Simulation summary

At the DD-PBE0 on HSE06 geometries level, a Co–Zn defect pair (Coᵢ–Zn_Si) in diamond cubic silicon (net charge 0, electron spin 1/2, roughly Cs local symmetry) (remark: the ground state is unsure; may be spin-contaminated) shows a spin population summed over all Co atoms of 1.39 electrons, a spin population summed over all Si atoms of -0.38 electrons and a spin population summed over all Zn atoms of -0.01 electrons. At the r2SCAN on HSE06 geometries level, Co in an interstitial position (Coᵢ) in zinc-blende Si₀.₅Ge₀.₅ (atomically ordered alloy, net charge 0, electron spin 3/2, point symmetry close to -43m) shows a spin population summed over all Co atoms of 1.83 electrons, a spin population summed over all Ge atoms of 0.27 electrons and a spin population summed over all Si atoms of 0.89 electrons. At the PBEsol on HSE06 geometries level, a Co dopant on a Ti site (Co_Ti) in rutile titanium dioxide [P4₂/mnm, no. 136] (net charge +2, electron spin 3/2, roughly Cs local symmetry) (remark: a lower, rearranged state exists) shows a spin population summed over all Co atoms of 0.95 electrons, a spin population summed over all O atoms of 2.17 electrons and a spin population summed over all Ti atoms of -0.13 electrons.